Within ωB97M-V/SMD//B3LYP-D4, the first intermediate of Sc–O bond scission in ScCl2(H2O)-OSc(OH)2(H2O) (Sc2O3 cluster model) by H3PO4 in water (3 further explicit waters, etchant at 1 mol/L, a path on which the metal first binds the new group; at this point: with the bond whole and a new group other than water on the metal) is found to have a Wiberg bond index (WBI) for the Sc-O bond to the departing group of 0.51, a charge of the central Sc in Knizia's intrinsic atomic orbital scheme of 1.16 e and an IAO charge on the leaving O of -0.80 e.